Compound, Symmetry, System, Method, Density of states within about 0.2 eV of the Fermi level [states/eV per atom]
Ba2N, R-3m, "(10-11) surface, 13.4 Å film", GGA-PBEsol, 0.568